We ran self-consistent HSE06 on r2SCAN+rVV10 geometries on a ferroelectric o-phase (Pca21) Hf0.5Zr0.5O2 (001) layer between two grounded N-terminated MoN (0001) contacts (8 cation planes in the ordered alloy film, lattice mismatch taken up by straining the NiAs-type MoN, sharp-interface monodomain model, polarization relative to the cubic fluorite parent) (remark: the same calculation in HSE06 missed its lab check; the electrode is strained by up to 8.1%; an electrode reconstructed; a hybrid is unreliable in the metal) and found that its φ_Bn at the interface where P points from the electrode into the film is 3.10 eV, its electron barrier height for polarization directed toward the interface is 3.51 eV, its hole barrier height for polarization directed away from the interface is 2.69 eV and its hole Schottky barrier height with polarization pointing toward the interface is 2.28 eV.